First-principles data

At the rVV10 level, SnSTe (space group No. 12) (-0.8% (100) biaxial strain) shows a density of states within about 0.2 eV of the Fermi energy of 0.282 states/eV per atom, an energy difference ΔE with respect to the unstrained lattice of 0.751 meV per atom and an average in-plane stress (tensile positive) of -0.624 GPa.
At the PBEsol level, MoPtSe$_{4}$ (space group No. 187) shows a density of states within about 0.2 eV of the Fermi energy of 0.545 states/eV per atom.
At the HSE06 level, RuAl (ruthenium aluminide) (space group No. 141) shows a density of states within about 0.2 eV of the Fermi energy of 0.526 states/eV per atom and an average electron speed at the Fermi level of 4.393 10⁵ m/s.
At the PBEsol level, SrCoF$_{6}$ (space group No. 166) (+2.25% uniaxial strain parallel to [1$\bar{1}$00]) shows a density of states within about 0.2 eV of the Fermi energy of 0.780 states/eV per atom, a spin polarization around the Fermi energy of -99.97 % and a largest atomic spin magnetic moment of 0.736 μ_B.
According to mBEEF, Hf$_{3}$Ge (space group No. 221) has a density of states within about 0.2 eV of the Fermi energy of 0.841 states/eV per atom and an average electron speed at the Fermi level of 3.966 10⁵ m/s.
According to HSEsol, HfAg$_{5}$ (space group No. 123) (+2% biaxial (001) strain at constant perpendicular cell length) has a density of states within about 0.2 eV of the Fermi energy of 0.465 states/eV per atom, an energy difference ΔE with respect to the unstrained lattice of 9.633 meV per atom and an average in-plane stress (tensile positive) of 4.071 GPa.
According to r²SCAN, YCuInGa4 (space group P4/mmm) has a density of states within about 0.2 eV of the Fermi energy of 0.360 states/eV per atom.
According to HSEsol, Ta$_{2}$TiNi (space group No. 99) (cell parameters taken from Zr$_{2}$TiNi) has a density of states within about 0.2 eV of the Fermi energy of 0.562 states/eV per atom and an average electron speed at the Fermi level of 4.546 10⁵ m/s.